First-principles data

According to ωB97X-D3(BJ), gaseous Sn(SH)2⁻ (doublet, anion of: bis(sulfanyl)tin) has a ZPVE of 0.470 eV, a smallest harmonic wavenumber of 99 cm⁻¹ and a highest harmonic vibrational frequency of 2746 cm⁻¹. At the ωB97X-D3(BJ) level, gaseous MoCl(NCMe)2⁻ (triplet, rearranged, anion of: bis(acetonitrile)chloromolybdenum) shows a ZPVE of 2.610 eV.